Crystal & Space group & Case & Functional & Remark & ⁹¹Zr isotropic hyperfine coupling constant [MHz] \\
\hline
monoclinic ZrO$_{2}$ & - & Mg$_{\mathrm{Zr}}$-Ti$_{\mathrm{Zr}}$ complex, charge -1, spin 1/2, about C1 symmetry, nucleus: Zr with 7 O at 2.03 to 2.26 Å, 2.21 Å from the atom with the most spin & HSE & this charge is never the stable one; the isotropic part is numerically unsure by about 3 MHz; the isotropic part lacks core polarization & 11.6 \\
tetragonal ZrSiO$_{4}$ & I4$_{1}$/amd & V$_{\mathrm{O}}$-V$_{\mathrm{O}}$ complex, charge -3, spin 1/2, about C1 symmetry, nucleus: Zr with 6 O at 2.13 to 2.72 Å and 1 Zr at 3.09 Å, 3.09 Å from the atom with the most spin & r²SCAN on HSE06 geometries & hardly checked against measurements for such a metal; much of the isotropic part may be the PAW potential's error; the isotropic part is numerically unsure by about 3 MHz; the orbital term is left out, and may be large; the isotropic part lacks core polarization; in a test radical the isotropic part was over 25% off the all-electron value & -42.2 \\
hexagonal La$_{2}$O$_{3}$ & - & Al$_{\mathrm{La}}$-Zr$_{\mathrm{La}}$ complex, charge 0, spin 1/2, about Cs symmetry, nucleus: Zr with 5 O at 2.05 to 2.34 Å and 1 Al at 3.12 Å, part of the defect and with the most spin & DD-PBE0 on HSE06 geometries & hardly checked against measurements for such a metal; this charge is never the stable one; much of the isotropic part may be the PAW potential's error; the isotropic part is numerically unsure by about 3 MHz; the orbital term is left out, and may be large; the isotropic part lacks core polarization & -144 \\
HfZrO4 & Pc & Al on Hf's site next to Si on Hf's site, polar orthorhombic phase, Hf and Zr in alternate (001) planes, charge 0, spin 1/2, about C1 symmetry, nucleus: Zr with 7 O at 2.02 to 2.37 Å, 2.15 Å from the atom with the most spin & DD-PBE0 on HSE06 geometries & a lower, rearranged state exists; the isotropic part is numerically unsure by about 3 MHz; the isotropic part lacks core polarization & 6.57 \\
monoclinic HfO$_{2}$ & P2$_{1}$/c & Zr$_{\mathrm{Hf}}$-H$_{\mathrm{i}}$ complex, charge 0, spin 1/2, about C1 symmetry, nucleus: Zr with 7 O at 2.14 to 2.25 Å and 1 H at 2.34 Å, part of the defect and with the most spin & HSE & hardly checked against measurements for such a metal; this charge is never the stable one; much of the isotropic part may be the PAW potential's error; the isotropic part is numerically unsure by about 3 MHz; the orbital term is left out, and may be large; the isotropic part lacks core polarization & 83.1 \\
cubic Y$_{2}$O$_{3}$ & Ia$\bar{3}$ & Ca$_{\mathrm{Y}}$-Zr$_{\mathrm{Y}}$ complex, charge +1, spin 1/2, on the Y site with 6 O at a mean 2.28 Å and the Y site with 6 O at a mean 2.28 Å, about C1 symmetry, nucleus: Zr with 6 O at 2.07 to 2.22 Å, part of the defect, 5.59 Å from the atom with the most spin & PBEsol on HSE06 geometries & the isotropic part is numerically unsure by about 3 MHz; the isotropic part lacks core polarization & 0.06 \\
wurtzite AlN & - & Zr$_{\mathrm{Al}}$-V$_{\mathrm{N}}$ complex, charge +1, spin 1/2, about Cs symmetry, nucleus: Zr with 4 N at 2.04 to 2.79 Å, part of the defect and with the most spin & DD-PBE0 on HSE06 geometries & hardly checked against measurements for such a metal; much of the isotropic part may be the PAW potential's error; the isotropic part is numerically unsure by about 3 MHz; the orbital term is left out, and may be large; the isotropic part lacks core polarization & 36.5 \\